First-principles data

Q: What does r²SCAN give for V(N)× in CoHf6N4 [Cmcm] (N-rich)?
A: The defect formation enthalpy ΔH_f is 3.83 eV.

Task: estimate the r2SCAN+rVV10 result for Hf2N [P42/mnm].
Answer: ΔH_f -1.41 eV/atom

Task: estimate the r2SCAN+rVV10 result for the Hf3ZrO(11-1) surface [Cm].
Answer: specific surface energy 2.31 J m⁻²

In the lab, Ni3Bi2S2 (parkerite, Pmc21) shows a density of 8.4 g/cm³.
Q: What does r2SCAN+rVV10 give for Ni3Bi2S2 [C2/m]?
A: The theoretical density is 8.67 g/cm³, the energy above the lowest-energy combination of other phases is -19 meV atom⁻¹, the E_coh is 4.05 eV/atom and the DOS at E_F is 0.29 per eV per atom.

Q: What does r²SCAN give for Co7Ni2 [P-31m]?
A: The maximum local magnetic moment is 2.04 Bohr magnetons, the μ_0M_s is 1.72 T, the magnitude of the spin polarization at the Fermi level is 71 % and the FM stabilisation energy against the most favourable competing order is 102 meV per magnetic atom.

Q: What does r²SCAN give for Hg12Cd11AuO24 [C2/m] (remark: the magnetic order is undecided)?
A: The maximum local magnetic moment is 0.45 Bohr magnetons, the μ_0M_s is 0.02 T, the magnitude of the spin polarization at the Fermi level is 70 % and the FM stabilisation energy against the most favourable competing order is 0.0 meV per magnetic atom.

Task: estimate the r2SCAN+U result for the wolframite-type FeWO4(010) surface.
Answer: E_ads(H) on an anion 0.00 eV

Q: What does the study of adsorption in HSE06+D4 (starting from r2SCAN's structures) give for the (10-10) surface of K3Mo2Cl9 [P63/m]?
A: The E_ads of CO (HSE06+D4) is -0.22 eV.